Computed values

When a surface Zn atom (bonded to 3 O, and to C and Zn of the adsorbate; 1.4 Å below the adsorbate-free surface's top heavy atom) beside intact adsorbed ZnEt2 on clean surface of InGaZnO$_4$ in the amorphous phase (coverage 0.86 per nm²) is calculated with PBEsol ΔSCF on r²SCAN+rVV10 geometries (remark: its lab check passed, but had no case like this; one small patch, and a learned potential made the glass; at best metastable, as a reacted form is lower), the Zn 2p3/2 BE shift from the substrate signal is 0.25 eV.